Calculated properties

| compound | functional | remark | reaction enthalpy at 298 K [eV] |
|---|---|---|---|
| reaction MoCl$_{5}$(g) + 5/2 H$_{2}$O(g) → Mo(s) + 5/4 O$_{2}$(g) + 5 HCl(g), per Mo atom deposited | ωB97M-V with measured sublimation enthalpies | this method missed its lab check | 5.07 |